Computed values

Within PET-OMat-S (machine-learned potential), Cr1 Ru2 [P6_3/mmc] (remark: without LO-TO splitting) is found to have a top optical phonon of 277 cm-1.
Within PET-OMAD-S+D3(BJ) (machine-learned potential), Hf1 Pt2 Se8 Ti1 [C2] (remark: without LO-TO splitting) is found to have a top optical phonon of 314 cm-1.
Within PET-MAD-S 1.6 (machine-learned potential), As2 Ba6 Pt1 [C2/m] (remark: without LO-TO splitting) is found to have a top optical phonon of 156 cm-1.
Br3 Fr1 Rb2 [P-3m1] was studied in PET-MAD-S 1.6 (machine-learned potential) (remark: without LO-TO splitting), where its top optical phonon equals 96 cm-1.
Ni1 Pd2 Sc4 Zn1 [R-3m] was studied in PBEsol (remark: without LO-TO splitting), where its top optical phonon equals 245 cm-1.
Within PBEsol, KHBr2 [I4/mcm] (remark: without LO-TO splitting) is found to have a top optical phonon of 997 cm-1.
Within PBEsol, Co3 Rh2 [I4/mmm] (remark: without LO-TO splitting) is found to have a top optical phonon of 266 cm-1.
Cu2HgGeS2Te2 [Fmm2] was studied in r²SCAN (remark: without LO-TO splitting), where its top optical phonon equals 315 cm-1.
Within PBEsol, Fe1 V11 [Immm] (remark: without LO-TO splitting) is found to have a top optical phonon of 295 cm-1.
Ca2TeCl2 [P-3m1] was studied in PET-MAD-S 1.6 (machine-learned potential) (remark: without LO-TO splitting), where its top optical phonon equals 235 cm-1.
Cu2 Ni3 Sn2 [Cm] was studied in MACE-MPA-0 (machine-learned potential) (remark: without LO-TO splitting), where its top optical phonon equals 260 cm-1.
Within MACE-MPA-0 (machine-learned potential), Bi2 Hf1 P2 Ti3 [P3m1] (remark: without LO-TO splitting) is found to have a top optical phonon of 362 cm-1.
V4InAlC2 [P-6m2] was studied in PBEsol (remark: without LO-TO splitting), where its top optical phonon equals 712 cm-1.
Within MACE-MPA-0 (machine-learned potential), Hf1 N3 Nb1 Ti1 [P3m1] (remark: without LO-TO splitting) is found to have a top optical phonon of 527 cm-1.
Within SevenNet-l3i5+D3(BJ) (machine-learned potential), Br6 Ca2 Pb1 [C2/m] (remark: without LO-TO splitting) is found to have a top optical phonon of 211 cm-1.
Within PET-OMat-S (machine-learned potential), Al1 Ca1 Pt1 [P-62m] (remark: without LO-TO splitting) is found to have a top optical phonon of 312 cm-1.
Within PBEsol, At1 Ba1 H1 [P4/nmm] (remark: without LO-TO splitting) is found to have a top optical phonon of 773 cm-1.
Within PET-OMAD-S (machine-learned potential), Ag3 Au4 [Immm] (remark: without LO-TO splitting) is found to have a top optical phonon of 152 cm-1.
Ti2V3Si4 [P21/c] was studied in PBEsol (remark: without LO-TO splitting), where its top optical phonon equals 519 cm-1.
BaIrO5 [P-1] was studied in MACE-MPA-0 (machine-learned potential) (remark: without LO-TO splitting), where its top optical phonon equals 748 cm-1.
YSc4N5 [I4/m] was studied in PET-MAD-S 1.6+D3(BJ) (machine-learned potential) (remark: without LO-TO splitting), where its top optical phonon equals 575 cm-1.
Au1 Cu1 Pt2 [P6_3/mmc] was studied in PBEsol (remark: without LO-TO splitting), where its top optical phonon equals 246 cm-1.
Within PBEsol, Al5 Ni1 Rh2 Ru2 [P4mm] (remark: without LO-TO splitting) is found to have a top optical phonon of 395 cm-1.
Within SevenNet-0 (machine-learned potential), Pd5 Ti2 [C2/c] (remark: without LO-TO splitting) is found to have a top optical phonon of 214 cm-1.
Within PBEsol, Bi2 Pt1 Se1 [R-3m] (remark: without LO-TO splitting) is found to have a top optical phonon of 135 cm-1.
Au2 Ga1 Zr1 [Fm-3m] was studied in PET-MAD-S 1.6 (machine-learned potential) (remark: without LO-TO splitting), where its top optical phonon equals 139 cm-1.
V2MoSi [Ama2] was studied in PET-MAD-S 1.6 (machine-learned potential) (remark: without LO-TO splitting), where its top optical phonon equals 377 cm-1.
Au4 Mn1 Y1 [P4/mmm] was studied in MACE-MPA-0 (machine-learned potential) (remark: without LO-TO splitting), where its top optical phonon equals 175 cm-1.
Within PBEsol, B1 Ba1 F5 [Pmn2_1] (remark: without LO-TO splitting) is found to have a top optical phonon of 1151 cm-1.
Hf1 S3 Te3 Zr2 [P1] was studied in rVV10 (remark: without LO-TO splitting), where its top optical phonon equals 291 cm-1.
Co1 Cu4 Pt1 [P-3m1] was studied in EAM (force field) (remark: without LO-TO splitting), where its top optical phonon equals 283 cm-1.
Within EAM (force field), Fe5 Ni1 [C2/m] (remark: not the ground state; without LO-TO splitting) is found to have a top optical phonon of 304 cm-1.